Computed values

Within DFT-HSE06, MnK6Te4 (space group P63mc) is found to have a calculated largest eigenvalue gap in the neighborhood of the Fermi level of 2.347 eV, a calculated HOMO-LUMO gap of 2.347 eV and a largest atomic spin magnetic moment of 4.611 μ_B.